Computed values

crystal  case  method  mean nearest-neighbor separation [Å]  separation of the outermost nuclei along the surface normal [Å]  nearest-neighbour distance from a substitution site to the rest of the slab [Å]
NbSiAs  (100)-oriented film, about 10 Å thick, with Ga for the outermost As  GGA-PBEsol  2.570  8.754  2.723